MnP-type IrSi in Pnma, (100) surface, 5.6 Å film by DFT-r2SCAN (remark: doubtful: it includes the strain energy of another functional's geometry) -> γ_surf 2.73 J/m²
indium(II) selenide, Cd incorporated on the In sublattice in a sheet, 1 in 16 by vdW-DF-cx -> calculated largest eigenvalue gap in the neighborhood of the Fermi level 1.711 eV, calculated HOMO-LUMO gap 0.000 eV
(100)-oriented t-hafnium(IV) oxide surface, 9.0 Å film by r²SCAN+rVV10 (remark: doubtful: it includes the strain energy of another functional's geometry) -> γ_surf 2.00 J/m²
elemental sulfur in Pm-3m, #221 by PET-OMat-S (machine-learned potential) -> speed of sound (longitudinal, polycrystalline) 6.269 km/s, polycrystalline transverse sound velocity 2.753 km/s, Debye temperature (elastic) 358.3 K [measured: S (Fddd): Debye temperature = 174 K (calorimetric, from T-cubed law below 20 K)]
La2SSe2 in P-6m2 by DFT-PBE -> conduction-band effective mass 0.92 mₑ
(11-20)-oriented Hg2Zn2S3Se surface in P3m1, #156, 6.1 Å film by DFT-PBE -> calculated electronic band gap 1.59 eV
Sb4S3Te3 in Cm by PBE+D3 -> directional harmonic mean hole mass ⟨1/mh*⟩⁻¹ 0.253 mₑ
(110)-oriented HfWCo surface in Fmmm, #69, 4.3 Å film by BLYP (remark: doubtful: it includes the strain energy of another functional's geometry) -> γ_surf 1.91 J/m²
Na5Cd2As3 in I4/mmm, #139, neutral Na self-interstitial, 30-atom cell, from the pure elements by PET-OMAD-S (machine-learned potential) -> formation energy E_f 0.05 eV
Mg4AsBr5 in P-62m by DFT (LDA) -> E_form -1.39 eV atom⁻¹
ε-FeSi-type nickel monosilicide by DFT-PBEsol -> E_form -0.51 eV atom⁻¹ [measured: NiSi (Pnma): formation enthalpy = -89.6 kJ/mol (298 K)]
InGaSe2 in P3m1, sheet, 1 layer by r²SCAN+D4 (remark: doubtful) -> VBM depth below vacuum 6.30 eV
SnGeSSe in Pmc21, #26, two-dimensional structure, 3 layers by DFT (LDA) (remark: doubtful) -> CBM depth below vacuum 4.51 eV
GaSc3B2N6 in Cm, #8 by DFT-PBE -> average bond length from Sc to its 4 closest atoms 2.103 Å
ordered Si0.5Ge0.5 in P1, #1 by DFT-r2SCAN -> lattice constant a 3.925 Å, unit-cell edge length b 5.541 Å, lattice constant c 10.37 Å
fluorite-type CoSi2 in Fm-3m, (110) surface, 9.4 Å film by DFT (LDA) (remark: doubtful: it includes the strain energy of another functional's geometry) -> γ_surf 2.08 J/m²